Computed values

With r²SCAN with spin–orbit coupling, we obtain for Sn₇La₃ (#65) (r2SCAN structure, axes a < c < b) a G/A (ballistic) across (001) of 0.281 ×10¹⁵ S/m², a G/A (ballistic) across (100) of 0.321 ×10¹⁵ S/m², a G/A (ballistic) across (010) of 0.227 ×10¹⁵ S/m², a G/A (ballistic) across (110) of 0.319 ×10¹⁵ S/m², a G/A (ballistic) across (101) of 0.290 ×10¹⁵ S/m² and a G/A (ballistic) across (011) of 0.282 ×10¹⁵ S/m².
With HSE, we obtain for Sn₄Li₅Na (#160) (r2SCAN structure) a G/A (ballistic) across (0001) of 0.182 ×10¹⁵ S/m², a G/A (ballistic) across (101̄0) of 0.205 ×10¹⁵ S/m², a G/A (ballistic) across (112̄0) of 0.208 ×10¹⁵ S/m² and a G/A (ballistic) across (101̄1) of 0.203 ×10¹⁵ S/m².
With LAK, we obtain for In₃Pd₂ (#164) (r2SCAN structure) a G/A (ballistic) across (0001) of 0.418 ×10¹⁵ S/m², a G/A (ballistic) across (101̄0) of 0.532 ×10¹⁵ S/m², a G/A (ballistic) across (112̄0) of 0.518 ×10¹⁵ S/m² and a G/A (ballistic) across (101̄1) of 0.509 ×10¹⁵ S/m².
With GGA-PBEsol, we obtain for CuLuSi (#194) (r2SCAN structure) a G/A (ballistic) across (0001) of 0.291 ×10¹⁵ S/m², a G/A (ballistic) across (101̄0) of 0.389 ×10¹⁵ S/m², a G/A (ballistic) across (112̄0) of 0.398 ×10¹⁵ S/m² and a G/A (ballistic) across (101̄1) of 0.382 ×10¹⁵ S/m².
Calculations on PtMg₃ (#194) (r2SCAN structure) with LAK yield a G/A (ballistic) across (0001) of 0.675 ×10¹⁵ S/m², a G/A (ballistic) across (101̄0) of 0.659 ×10¹⁵ S/m², a G/A (ballistic) across (112̄0) of 0.644 ×10¹⁵ S/m² and a G/A (ballistic) across (101̄1) of 0.686 ×10¹⁵ S/m².
With RPBE, we obtain for NbIr (Pmma) (remark: not checked against measurements; the lattice has imaginary phonons at 295 K in one or more functionals) a G/A (ballistic) across (111) of 0.984 ×10¹⁵ S/m² and a ⟨G/A⟩ in the ballistic limit, averaged over all plane normals of 0.889 ×10¹⁵ S/m².
Calculations on Li2PdIn (F-43m) with HSE (remark: not checked against measurements) yield a G/A (ballistic) across (001) of 0.857 ×10¹⁵ S/m², a G/A (ballistic) across (110) of 0.818 ×10¹⁵ S/m², a G/A (ballistic) across (111) of 0.844 ×10¹⁵ S/m² and a ⟨G/A⟩ in the ballistic limit, averaged over all plane normals of 0.839 ×10¹⁵ S/m².
Calculations on CsCl-type AlOs (r2SCAN structure) with LAK yield a G/A (ballistic) across (001) of 1.25 ×10¹⁵ S/m², a G/A (ballistic) across (110) of 1.34 ×10¹⁵ S/m² and a G/A (ballistic) across (111) of 1.36 ×10¹⁵ S/m².
Calculations on Re₃N (#187) (r2SCAN structure) with LAK yield a G/A (ballistic) across (0001) of 0.977 ×10¹⁵ S/m², a G/A (ballistic) across (101̄0) of 0.725 ×10¹⁵ S/m², a G/A (ballistic) across (112̄0) of 0.736 ×10¹⁵ S/m² and a G/A (ballistic) across (101̄1) of 0.810 ×10¹⁵ S/m².
Calculations on ScNiB4 (Pbam) (r2SCAN structure, axes c < a < b) with HSE yield a G/A (ballistic) across (111) of 0.494 ×10¹⁵ S/m².
Calculations on WAl₅ (#182) with GGA-PBEsol (remark: not checked against measurements) yield a G/A (ballistic) across (0001) of 0.276 ×10¹⁵ S/m², a G/A (ballistic) across (101̄0) of 0.320 ×10¹⁵ S/m², a G/A (ballistic) across (112̄0) of 0.326 ×10¹⁵ S/m², a G/A (ballistic) across (101̄1) of 0.307 ×10¹⁵ S/m² and a ⟨G/A⟩ in the ballistic limit, averaged over all plane normals of 0.304 ×10¹⁵ S/m².
Calculations on OsTiSi (#46) (r2SCAN structure, axes c < a < b) with r²SCAN yield a G/A (ballistic) across (001) of 0.140 ×10¹⁵ S/m², a G/A (ballistic) across (100) of 0.272 ×10¹⁵ S/m², a G/A (ballistic) across (010) of 0.125 ×10¹⁵ S/m², a G/A (ballistic) across (110) of 0.254 ×10¹⁵ S/m², a G/A (ballistic) across (101) of 0.219 ×10¹⁵ S/m² and a G/A (ballistic) across (011) of 0.146 ×10¹⁵ S/m².